Calculated properties

| crystal | case | functional | remark | Ead (negative values indicate attraction to the surface) [eV] |
|---|---|---|---|---|
| HOAc on an otherwise adsorbate-free Co(0001) facet | coverage 1.19 per nm², intact | r2SCAN+rVV10 | this method missed its lab check | -0.88 |